Calculated properties

PET-OMat-S (machine-learned potential) run on WNb2Mo3 (#65) finished: shear modulus (Hill average) = 81.87 GPa, Young's modulus (Hill average) = 219.6 GPa, Poisson's ratio (Hill average) = 0.341, longitudinal speed of sound in a polycrystal = 5.568 km/s, transverse speed of sound in a polycrystal = 2.733 km/s, elastic Debye temperature = 358.2 K
DFT-LDA run on In2SbP (#115) finished: shear modulus (Hill average) = 25.31 GPa, Young's modulus (Hill average) = 65.99 GPa, elastic constant C11 = 95.23 GPa, elastic constant C12 = 28.64 GPa, elastic constant C13 = 44.29 GPa, elastic constant C33 = 79.65 GPa
PET-OMAD-S (machine-learned potential) run on LaCu4Ag2 (I4/mmm) finished: shear modulus (Hill average) = 28.14 GPa, Young's modulus (Hill average) = 77.12 GPa, elastic constant C11 = 147.9 GPa, elastic constant C12 = 82.96 GPa, elastic constant C13 = 63.92 GPa, elastic constant C33 = 176.8 GPa
PET-OMat-S+D3(BJ) (machine-learned potential) run on Ga3In2As4Sb (#160) finished: shear modulus (Hill average) = 26.94 GPa, Young's modulus (Hill average) = 69.36 GPa, elastic constant C11 = 90.24 GPa, elastic constant C12 = 34.96 GPa, elastic constant C13 = 32.45 GPa, elastic constant C33 = 110.2 GPa
EAM (force field) run on Zr3AgAu5Al3 (#44) finished: shear modulus (Hill average) = 15.10 GPa, Young's modulus (Hill average) = 43.24 GPa, Poisson's ratio (Hill average) = 0.431, longitudinal speed of sound in a polycrystal = 3.477 km/s, transverse speed of sound in a polycrystal = 1.209 km/s, elastic Debye temperature = 152.3 K
PET-OMat-S (machine-learned potential) run on PbAl2S4 (#97) finished: shear modulus (Hill average) = 16.05 GPa, Young's modulus (Hill average) = 42.15 GPa, elastic constant C11 = 50.21 GPa, elastic constant C12 = 29.55 GPa, elastic constant C13 = 19.09 GPa, elastic constant C33 = 113.5 GPa
DFT (PBEsol) run on rutile magnesium fluoride finished: shear modulus (Hill average) = 51.94 GPa, Young's modulus (Hill average) = 133.1 GPa, elastic constant C11 = 137.3 GPa, elastic constant C12 = 91.68 GPa, elastic constant C13 = 64.43 GPa [lab value: shear modulus = 55.06 GPa (rutile, polycrystal, 298 K, ultrasonic pulse), Young's modulus = 138.5 GPa (tetragonal), C11 = 140 GPa (single crystal, at 273 or 293 K), C12 = 88 GPa (single crystal), C13 = 62.9 GPa (sellaite, single crystal)]
DFT (PBEsol) run on SiGeSe4O12 (#2) finished: shear modulus (Hill average) = 29.81 GPa, Young's modulus (Hill average) = 72.51 GPa, highest zone-centre vibration of the computed cell = 833.3 cm⁻¹, energy of mixing from GeSe2O6 and SiSe2O6 in the P21/c structure = 1.411 meV/atom, Poisson's ratio (Hill average) = 0.216, longitudinal speed of sound in a polycrystal = 4.446 km/s
MACE-MPA-0 (machine-learned potential) run on Mg2Zn3O5 (R3m) finished: shear modulus (Hill average) = 44.73 GPa, Young's modulus (Hill average) = 119.8 GPa, elastic constant C11 = 204.2 GPa, elastic constant C12 = 94.10 GPa, elastic constant C13 = 76.75 GPa, elastic constant C33 = 209.5 GPa
PET-OMat-S (machine-learned potential) run on Ga2AlIn4P7 (#44) finished: shear modulus (Hill average) = 37.51 GPa, Young's modulus (Hill average) = 94.56 GPa, highest zone-centre vibration of the computed cell = 417.8 cm⁻¹, energy of mixing from Ga2Al5P7 and Ga2In5P7 in the Imm2 structure = -2.565 meV/atom, Poisson's ratio (Hill average) = 0.260, Vickers hardness (empirical estimate) = 5.665 GPa
PET-OMat-S (machine-learned potential) run on MgPb2Fe2S5 (#160) finished: shear modulus (Hill average) = 28.55 GPa, Young's modulus (Hill average) = 74.16 GPa, elastic constant C11 = 87.28 GPa, elastic constant C12 = 41.89 GPa, elastic constant C13 = 47.78 GPa, elastic constant C33 = 108.7 GPa
MACE-MPA-0+D3(BJ) (machine-learned potential) run on Sc3AlGeO8 (#8) finished: shear modulus (Hill average) = 51.03 GPa, Young's modulus (Hill average) = 135.4 GPa, Poisson's ratio (Hill average) = 0.327, longitudinal speed of sound in a polycrystal = 6.956 km/s, transverse speed of sound in a polycrystal = 3.530 km/s, elastic Debye temperature = 524.9 K
PET-OMAD-S (machine-learned potential) run on B2PN (#160) finished: shear modulus (Hill average) = 174.2 GPa, Young's modulus (Hill average) = 413.0 GPa, elastic constant C11 = 405.0 GPa, elastic constant C12 = 91.46 GPa, elastic constant C13 = 99.80 GPa, elastic constant C33 = 609.3 GPa
SevenNet-0 (machine-learned potential) run on Sr3PbO4 (#221) finished: shear modulus (Hill average) = 38.23 GPa, Young's modulus (Hill average) = 97.80 GPa, elastic constant C11 = 130.4 GPa, elastic constant C12 = 45.53 GPa, elastic constant C44 = 35.66 GPa, Poisson's ratio (Hill average) = 0.279
MACE-MPA-0 (machine-learned potential) run on Y2NiCuC (P4/mmm) finished: shear modulus (Hill average) = 43.02 GPa, Young's modulus (Hill average) = 111.8 GPa, elastic constant C11 = 155.0 GPa, elastic constant C12 = 45.35 GPa, elastic constant C13 = 47.94 GPa, elastic constant C33 = 266.8 GPa
DFT (PBEsol) run on LiPbP (P4/nmm) finished: shear modulus (Hill average) = 26.35 GPa, Young's modulus (Hill average) = 67.63 GPa, elastic constant C11 = 95.56 GPa, elastic constant C12 = 34.27 GPa, elastic constant C13 = 28.71 GPa